We ran rev-vdW-DF2 on In substituting for Zn in Mg2Cu3Zn [R-3m] (1 in 4) (remark: doubtful: it includes the strain energy of another functional's geometry) and found that its substitution energy is 0.49 eV. When zinc on the aluminum site in Ga2AlSb3 [#156] (1 out of 4) is calculated with DFT (PBE), the substitution energy is 0.44 eV. We ran PBE+D3 on arsenic on the sulfur site (site 7 of 7) in ordered SnS1.75Se0.25 [#6] (1 out of 14) (remark: doubtful: it includes the strain energy of another functional's geometry) and found that its substitution energy is 1.72 eV. When ruthenium on the cobalt site in CoNiSi4 [#166] (1 out of 4) is calculated with revPBE, the substitution energy is 0.73 eV. When gallium on the germanium site in ordered Sn0.875Ge0.125 [#215] (1 out of 4) is calculated with PET-MAD-S 1.6 (machine-learned potential), the substitution energy is -0.09 eV. We ran optB86b-vdW on lead on the scandium site in ScB3O6 [#5] (1 out of 4) (remark: doubtful: it includes the strain energy of another functional's geometry) and found that its substitution energy is 7.31 eV. We ran DFT (PBEsol) on aluminum on the mercury site (site 3 of 6) in ordered HgS0.5Se0.5 [#156] (1 out of 18) and found that its substitution energy is -1.55 eV. We ran PET-OMat-S (machine-learned potential) on bismuth on the tellurium site (site 1 of 3) in a sheet of ordered Sb2S1.5Te1.5 (1 out of 6) and found that its substitution energy is 1.24 eV. When Al substituting for Mg in MgZnO2 [P-4m2] (1 in 8) is calculated with PBEsol+D3(BJ) (remark: doubtful), the substitution energy is 0.01 eV. When Mo substituting for Nb (site 2 of 2) in LaYNb2O8 [C2] (1 in 4) is calculated with DFT (PBE) (remark: doubtful: it includes the strain energy of another functional's geometry), the substitution energy is 3.20 eV. When hafnium on the yttrium site in C15 YIr2 [#227] (1 out of 8) is calculated with MS2 (remark: doubtful: it includes the strain energy of another functional's geometry), the substitution energy is 0.50 eV. We ran MACE-MPA-0 (machine-learned potential) on mercury on the gallium site (site 2 of 2) in ordered In0.5Ga0.5As0.75Sb0.25 [#160] (1 out of 8) and found that its substitution energy is 0.75 eV.